Simulation summary

Crystal	Symmetry	Case	Functional	Remark	Result
K<sub>5</sub>AuCl<sub>4</sub> (010)	#12	4.4 Å film	PET-OMat-S (machine-learned potential)	-	surface energy 0.19 J/m²
Ca2CuAl3	P63/mmc	(10-10) surface, 14.5 Å film	DFT-r2SCAN	-	mean distance to the nearest neighbour 2.847 Å; distance between the film's outermost nuclei 13.29 Å; shortest distance between two atoms 2.646 Å
ScCuGe	#189	-	DFT-HSE06	-	calculated band gap 0.00 eV
Sc3C2	R-3c	Hf substituting for Sc, 1 in 18	DFT-HSE06	doubtful: the cells may differ in a second way, such as a distortion that only some of them made, so their differences needn't come from the stated change	density of states within about 0.4 eV of the Fermi level 0.426 states/eV per atom
chalcopyrite magnesium silicon diphosphide	-	Si-site Pd (PdSi), 1 in 16	r²SCAN+rVV10	-	net spin moment of the cell 2 μB; largest spin moment on one atom 0.373 μB
Ti<sub>2</sub>Nb<sub>2</sub>GaC<sub>3</sub>	#194	Ti-site Mn (MnTi), 25% Mn	PBEsol+DMFT	-	largest lasting moment of a d shell in the paramagnet 1.273 μB; largest instantaneous moment of a d shell 2.288 μB
Mo<sub>3</sub>Ag	#65	neutral Ag antisite on the Mo site (AgMo) (8-fold site), 36-atom cell, Mo-rich	DFT-r2SCAN	doubtful	defect formation energy 1.18 eV
tetragonal indium(II) telluride	-	In-site Si (SiIn) (4-fold site), 6.25% Si	DFT-r2SCAN	-	calculated gap between filled and empty levels 0.000 eV
GaAl<sub>2</sub>BAs<sub>4</sub>	#160	Ga-site Si (SiGa), 1 in 4	DFT (LDA)	doubtful: it includes the strain energy of another functional's geometry	substitution energy 1.07 eV
Ba<sub>2</sub>CaWO<sub>6</sub> (barium calcium tungsten oxide)	#225	(110) surface, 11.8 Å film	HISS+SOC	-	ionization potential 6.59 eV
BaAg<sub>2</sub>SiSe<sub>2</sub>Te<sub>2</sub>	#42	Se-site Br (BrSe), 1 in 8	DFT-r2SCAN	-	lattice constant a 10.14 Å; lattice constant b 10.83 Å; lattice constant c 8.600 Å; mean distance from the doped site to its nearest neighbour 2.414 Å; change in volume per atom 0.680 %
Pd<sub>13</sub>Si<sub>2</sub>	#2	-	r²SCAN+SOC	-	density of states within about 0.4 eV of the Fermi level 0.763 states/eV per atom
D03 Ta<sub>3</sub>W	#225	-	PET-OMat-S (machine-learned potential)	-	volume 17.6 Å³ per atom
Ca3Pd9B2Sn	P-3m1	Na substituting for Ca (12-fold site), 1 in 6	mBEEF	doubtful: it includes the strain energy of another functional's geometry	substitution energy 1.47 eV
RuCo<sub>2</sub>Al	-	(110) slab, about 8 Å thick	HSEsol	doubtful	work function 4.95 eV
Sr<sub>2</sub>Ca<sub>2</sub>Bi<sub>2</sub>S (100)	#139	5.2 Å film	WC	-	ionization potential 3.09 eV
RhNi5In3Sn3	Pmm2	neutral In vacancy (next to 3 In and 6 Ni), 24-atom cell, from the pure elements	DFT-r2SCAN	-	defect formation energy 1.92 eV
Zr<sub>5</sub>Ag	#123	-	PET-OMat-S (machine-learned potential)	-	elastic constant C44 55.20 GPa; Poisson's ratio (Hill average) 0.327; longitudinal speed of sound in a polycrystal 4.412 km/s; transverse speed of sound in a polycrystal 2.236 km/s; elastic Debye temperature 265.3 K
Si8Ge3C3Sn2	Pm	-	PET-OMat-S (machine-learned potential)	-	longitudinal speed of sound in a polycrystal 6.222 km/s; transverse speed of sound in a polycrystal 3.527 km/s; elastic Debye temperature 443.4 K
Ga2Al3	R-3m	Pb substituting for Al (next to 6 Al and 6 Ga), 1 in 21	PET-OMat-S (machine-learned potential)	-	substitution energy 0.85 eV
Pt6NbAl8	Cm	middle pair	PBEsol+DMFT	-	largest lasting moment of a d shell in the paramagnet 0.203 μB; largest instantaneous moment of a d shell 1.730 μB
Na<sub>6</sub>CdGe<sub>2</sub> (010)	#12	10.4 Å film	DFT-r2SCAN	-	surface energy 0.45 J/m²
Hf<sub>2</sub>Sn<sub>2</sub>S<sub>7</sub>Se	#156	Sn-site In (InSn) (next to 6 S), 1 in 6	rev-vdW-DF2	doubtful: the moment doesn't fit the electron count, so bands are partly filled on this k-mesh	net spin moment of the cell 0.766 μB; largest spin moment on one atom 0.077 μB
As<sub>2</sub>SSe<sub>2</sub>	#12	As-site Si (SiAs) (6-fold site), 1 in 12	r²SCAN+D3(BJ)	-	substitution energy -0.38 eV